compound & space group & system & method & remark & result \\
\hline
bare Cu(111) slab & - & surface Cu atom (bonded to 9 Cu, and to C of the adsorbate; level with the adsorbate-free surface's top heavy atom; one of 3 alike) beside reacted (3-dimethylaminopropyl)dimethylindium (split into C6H15InN (on Cu) and CH3 (on Cu)), at a coverage of 1.14/nm² & r2SCAN on r2SCAN+rVV10 geometries & other products may be lower & ground-state q$_{Bader}$(Cu) 0.12 e; Cu Bader charge (core-hole state, incl. hole charge) 0.62 e; max–min spread in initial-state Cu 2p3/2 chemical shifts among like atoms 0.11 eV \\
an extra Cu atom in hydrogenated amorphous silicon nitride (SiN:H) with 20% H & - & charge 0, mean over cells & r²SCAN & the glass is a bond-switching model; the guest binds to a flaw of the glass in some cells & atoms-in-molecules charge of Cu in the pre-migration state 0.44 e; initial-state total magnetic moment for migration 1 μB; nearest-neighbour distance of Cu in the initial state of migration 1.85 angstrom; deformation energy of the glass, initial site of the hop 2.60 eV \\
TaN & P$\bar{6}$m2, No. 187 & interstitial Cu atom (Cu$_{\mathrm{i}}$) & r²SCAN & - & QTAIM atomic charge q(Cu) -0.22 e; Cu magnetic moment 0.0 μB; relaxation volume 13.8 Å^3; d$_{min}$(Cu-N) 1.86 angstrom; d$_{min}$(Cu-Ta) 2.36 angstrom \\
Si & Fd$\bar{3}$m, No. 227 & decohesion at a (111) layer of interstitial copper atoms, copper sheet concentration 1.95/nm², equivalent to 1 in every 4 primitive planar cells, neutral supercell, split at an interlayer distance of 2.36 Å and then relaxed, Cu on the exposed face & r²SCAN & - & QTAIM atomic charge q(Cu) 0.05 e; d$_{min}$(Cu-Si) 2.351 angstrom; Cu height above the topmost host atom 1.01 angstrom; Cu magnetic moment 0.08 μB \\
interstitially incorporated Cu in amorphous W$_{39}$Si$_{23}$N$_{38}$ & - & atom relaxed after insertion at the largest voids, unweighted mean over sites & r²SCAN & a learned potential made the glass & net atomic charge of Cu from Bader analysis, saddle point of the easiest hop 0.36 e; V$_{Bader}$(Cu) at the lowest-barrier saddle point 12.9 Å^3; local magnetic moment of Cu at the transition state of the lowest-barrier jump 0.0 μB; nearest-neighbor distance of Cu at the saddle point of the lowest-barrier hop 1.96 angstrom \\
Rh & Fm$\bar{3}$m, No. 225 & vacancy-mediated migration of Cu, occupying the Rh lattice site, associated with a missing Rh atom & r²SCAN & - & QTAIM (Bader) net atomic charge of Cu at the saddle point 0.19 e; local magnetic moment on Cu in the transition state 0.0 μB; saddle-point relaxation volume -4.1 Å^3; minimum Cu-Rh distance at the transition state 2.42 angstrom \\
isolated Cu atom on substrate-free 1H-WS$_2$ single layer with a same-side S vacancy pair on nearest-neighbour sites of the upper face & - & adatom arriving from the upper side, at its relaxed position & r2SCAN+rVV10 & - & electrons lost by Cu according to Bader charge analysis 0.07 e; Hirshfeld atomic spin moment, Cu 0.09 μB; total spin moment M$_{tot}$ 1 μB; d$_{min}$(Cu–W) 2.55 angstrom \\
extra Cu atom in ordinary-density amorphous SiO$_2$ built by bond switching & - & in charge state +1, mean value across supercells & r²SCAN & the glass is a bond-switching model & atoms-in-molecules charge of Cu in the pre-migration state 0.75 e; initial-state total magnetic moment for migration 0 μB; nearest-neighbour distance of Cu in the initial state of migration 1.92 angstrom; deformation energy of the glass, initial site of the hop 0.54 eV \\